Simulation summary

crystal; space group; case; theory; γ_surf [J/m²]
Co2Ag2Al3; Cm; (010) surface, 4.3 Å film; PBE; 1.60
(11-20) MgKAs surface; P63mc; film 6.7 angstroms in thickness; PBEsol; 0.46